## C₁₉H₁₅N₃O₂ in #2
r2SCAN+rVV10 results
n-type DOS effective mass: 4.9 m₀
Nc at 300 K: 2.7e+20 cm^-3
energy separation between the two lowest conduction bands: 0.17 eV
effective hole mass: 17 m₀
hole DOS effective mass: 9.1 m₀
effective density of states for holes at T = 300 K: 6.8e+20 cm^-3

## Ca2ZnIrO6 in C2/m
r2SCAN results
n-type DOS effective mass: 4.4 m₀
Nc at 300 K: 2.3e+20 cm^-3
CB1–CB2 separation within the CBM spin channel: 0.08 eV
effective hole mass: 1.6 m₀
hole DOS effective mass: 1.6 m₀
effective density of states for holes at T = 300 K: 4.9e+19 cm^-3

## Rb₂Pb₂Se₂S in #12
r2SCAN+rVV10 results
n-type DOS effective mass: 0.67 m₀
Nc at 300 K: 1.4e+19 cm^-3
energy separation between the two lowest conduction bands: 0.75 eV
effective hole mass: 0.81 m₀
hole DOS effective mass: 2.1 m₀
effective density of states for holes at T = 300 K: 7.8e+19 cm^-3

## Ba₂Ca(PO₄)₂ in #12
r2SCAN results
n-type DOS effective mass: 0.70 m₀
Nc at 300 K: 1.5e+19 cm^-3
energy separation between the two lowest conduction bands: 1.96 eV
effective hole mass: 6.0 m₀
hole DOS effective mass: 7.5 m₀
effective density of states for holes at T = 300 K: 5.2e+20 cm^-3

## Na5CuO2(CO3) in Pmm2
r2SCAN results
n-type DOS effective mass: 0.76 m₀
Nc at 300 K: 1.7e+19 cm^-3
energy separation between the two lowest conduction bands: 1.62 eV
effective hole mass: 18 m₀
hole DOS effective mass: 18 m₀
effective density of states for holes at T = 300 K: 1.9e+21 cm^-3

## C10H10B2N4 in P21/m
r2SCAN+rVV10 results
n-type DOS effective mass: 8.5 m₀
Nc at 300 K: 6.2e+20 cm^-3
energy separation between the two lowest conduction bands: 0.00 eV
effective hole mass: 6.3 m₀
hole DOS effective mass: 6.4 m₀
effective density of states for holes at T = 300 K: 4.1e+20 cm^-3

## calcium technetium fluoride CaTcF₆ in #149
r2SCAN results
n-type DOS effective mass: 43 m₀
Nc at 300 K: 7.1e+21 cm^-3
CB1–CB2 separation within the CBM spin channel: 0.00 eV
hole DOS effective mass: 40 m₀
effective density of states for holes at T = 300 K: 6.4e+21 cm^-3
ΔE to next VB (same spin): 0.00 eV

## CrF₃·9H₂O in #146
r2SCAN+U+rVV10 results
n-type DOS effective mass: 23 m₀
Nc at 300 K: 2.7e+21 cm^-3
CB1–CB2 separation within the CBM spin channel: 0.00 eV
energy separation to the opposite-spin conduction band minimum: 0.54 eV
hole DOS effective mass: 21 m₀
effective density of states for holes at T = 300 K: 2.4e+21 cm^-3

## lithium protactinium uranium nitride Li₂PaUN₄ in #119
r2SCAN results
n-type DOS effective mass: 5.6 m₀
Nc at 300 K: 3.4e+20 cm^-3
CB1–CB2 separation within the CBM spin channel: 0.00 eV
energy separation to the opposite-spin conduction band minimum: 0.37 eV
effective hole mass: 1.5 m₀
hole DOS effective mass: 2.3 m₀

## Na2Tl(CO3)(PO4) in P21/m
r2SCAN results
n-type DOS effective mass: 0.79 m₀
Nc at 300 K: 1.8e+19 cm^-3
energy separation between the two lowest conduction bands: 0.61 eV
effective hole mass: 28 m₀
hole DOS effective mass: 24 m₀
effective density of states for holes at T = 300 K: 2.9e+21 cm^-3

## copper magnesium niobium oxide CuMg₃₀NbO₃₂ in #123
r2SCAN results
n-type DOS effective mass: 14 m₀
Nc at 300 K: 1.4e+21 cm^-3
energy separation between the two lowest conduction bands: 0.00 eV
hole DOS effective mass: 19 m₀
effective density of states for holes at T = 300 K: 2e+21 cm^-3
energy spacing of the two uppermost valence bands: 1.12 eV

## cesium sodium cerium oxide CsNaCeO₃ in #11
r2SCAN results
n-type DOS effective mass: 21 m₀
Nc at 300 K: 2.3e+21 cm^-3
energy separation between the two lowest conduction bands: 0.02 eV
effective hole mass: 4.6 m₀
hole DOS effective mass: 7.2 m₀
effective density of states for holes at T = 300 K: 4.9e+20 cm^-3

## C16H16CaO5S in Cmc21
r2SCAN+rVV10 results
n-type DOS effective mass: 11 m₀
Nc at 300 K: 8.9e+20 cm^-3
energy separation between the two lowest conduction bands: 0.00 eV
effective hole mass: 6.3 m₀
hole DOS effective mass: 5.4 m₀
effective density of states for holes at T = 300 K: 3.1e+20 cm^-3

## NaYZn(SO4)3 in R3c
r2SCAN results
n-type DOS effective mass: 0.55 m₀
Nc at 300 K: 1e+19 cm^-3
energy separation between the two lowest conduction bands: 1.06 eV
effective hole mass: 3.6 m₀
hole DOS effective mass: 4.2 m₀
effective density of states for holes at T = 300 K: 2.2e+20 cm^-3

## (H3O)Ga(H5O2)F5·2H2O in Pc
r2SCAN+rVV10 results
n-type DOS effective mass: 0.56 m₀
Nc at 300 K: 1e+19 cm^-3
energy separation between the two lowest conduction bands: 0.63 eV
effective hole mass: 7.6 m₀
hole DOS effective mass: 8.3 m₀
effective density of states for holes at T = 300 K: 6e+20 cm^-3

## magnesium manganese selenide MgMnSe₂ in #33
r2SCAN+rVV10 results
n-type DOS effective mass: 0.44 m₀
Nc at 300 K: 7.3e+18 cm^-3
CB1–CB2 separation within the CBM spin channel: 0.10 eV
effective hole mass: 1.7 m₀
hole DOS effective mass: 2.8 m₀
effective density of states for holes at T = 300 K: 1.2e+20 cm^-3

## calcium cerium nitride CaCeN₂ in #141
r2SCAN results
n-type DOS effective mass: 25 m₀
Nc at 300 K: 3.2e+21 cm^-3
energy separation between the two lowest conduction bands: 0.00 eV
effective hole mass: 1.9 m₀
hole DOS effective mass: 5.7 m₀
effective density of states for holes at T = 300 K: 3.4e+20 cm^-3

## PbFCl-type NdSeF
r2SCAN results
n-type DOS effective mass: 0.45 m₀
Nc at 300 K: 7.5e+18 cm^-3
energy separation between the two lowest conduction bands: 1.37 eV
effective hole mass: 0.55 m₀
hole DOS effective mass: 1.6 m₀
effective density of states for holes at T = 300 K: 4.9e+19 cm^-3

## lithium manganese uranium sulfide Li₃Mn₂US₆ in #12
r2SCAN results
n-type DOS effective mass: 20 m₀
Nc at 300 K: 2.3e+21 cm^-3
CB1–CB2 separation within the CBM spin channel: 0.00 eV
effective hole mass: 1.4 m₀
hole DOS effective mass: 2.0 m₀
effective density of states for holes at T = 300 K: 7.1e+19 cm^-3

## Rb3CoO3 in P63/m
r2SCAN+U results
n-type DOS effective mass: 0.35 m₀
Nc at 300 K: 5.3e+18 cm^-3
CB1–CB2 separation within the CBM spin channel: 2.14 eV
energy separation to the opposite-spin conduction band minimum: 0.20 eV
effective hole mass: 13 m₀
hole DOS effective mass: 19 m₀

## TlRu₂(P₂O₇)₂ in #2
r2SCAN results
n-type DOS effective mass: 12 m₀
Nc at 300 K: 9.8e+20 cm^-3
CB1–CB2 separation within the CBM spin channel: 0.00 eV
effective hole mass: 4.2 m₀
hole DOS effective mass: 4.5 m₀
effective density of states for holes at T = 300 K: 2.4e+20 cm^-3

## SrReF6 in R-3
r2SCAN results
n-type DOS effective mass: 44 m₀
Nc at 300 K: 7.2e+21 cm^-3
CB1–CB2 separation within the CBM spin channel: 0.00 eV
hole DOS effective mass: 40 m₀
effective density of states for holes at T = 300 K: 6.3e+21 cm^-3
ΔE to next VB (same spin): 0.01 eV

## CsKNaF3 in P21/m
r2SCAN results
n-type DOS effective mass: 0.51 m₀
Nc at 300 K: 9.2e+18 cm^-3
energy separation between the two lowest conduction bands: 0.89 eV
effective hole mass: 5.5 m₀
hole DOS effective mass: 6.2 m₀
effective density of states for holes at T = 300 K: 3.9e+20 cm^-3

## bismuth titanium niobium oxide Bi₃TiNbO₉ in #107
r2SCAN results
n-type DOS effective mass: 1.0 m₀
Nc at 300 K: 2.7e+19 cm^-3
energy separation between the two lowest conduction bands: 0.10 eV
effective hole mass: 1.3 m₀
hole DOS effective mass: 3.2 m₀
effective density of states for holes at T = 300 K: 1.5e+20 cm^-3